Simulation summary

formula & symmetry & theory & modulus of elasticity in shear [GPa] & E [GPa] \\
\hline
VCrNi2 & I-4m2 & DFT-r2SCAN & 82 & 214 \\